| crystal | space group | system | theory | remark | surface energy per unit area [J/m^2] |
|---|---|---|---|---|---|
| BaBi2O6 | P-31m | (10-11) surface, 3.7 Å film | r²SCAN+rVV10 | - | 0.82 |
| BaPt2GeBi | P21/m | (100) surface, 14.3 Å film | HSE06 | doubtful: it includes the strain energy of another functional's geometry | 0.66 |
| ZnVO3 (zinc vanadium oxide) | Pnma | (100) slab, 5.1 Å thin film | r²SCAN | - | 1.03 |
| RuAl8 intermetallic | I4/mmm | (001) slab, 7.8 Å thin film | PBEsol | - | 1.30 |
| Sc2Te3 (scandium telluride) | Fddd | (100) slab, 4.1 Å thin film | HSEsol | doubtful: it includes the strain energy of another functional's geometry | 0.63 |
| TiCo6Si6 (titanium cobalt silicide) | P6/mmm | (10-11) slab, 3.6 Å thin film | PBEsol | - | 2.33 |
| YNi2Ge | P63/mmc | (10-10) surface, 10.5 Å film | HSE06 | doubtful: it includes the strain energy of another functional's geometry | 1.90 |
| CuNi3Sn2Sb (copper nickel tin antimonide) | Cm | (010) slab, 9.9 Å thin film | BEEF-vdW | doubtful: it includes the strain energy of another functional's geometry | 1.14 |
| Ti2Ni3Cu intermetallic | P-3m1 | (11-20) slab, 8.3 Å thin film | r²SCAN | - | 1.97 |
| Ta3NbC (tantalum niobium carbide) | C2/m | (110) slab, 12.5 Å thin film | PBEsol | - | 3.37 |
| Hf3Se (hafnium selenide) | Cmcm | (010) slab, 10.2 Å thin film | AM05 | doubtful: it includes the strain energy of another functional's geometry | 2.25 |
| SnIn2TeO8 (100) surface | Cmmm | 10.0 Å thin film | LDA | doubtful: it includes the strain energy of another functional's geometry | 2.16 |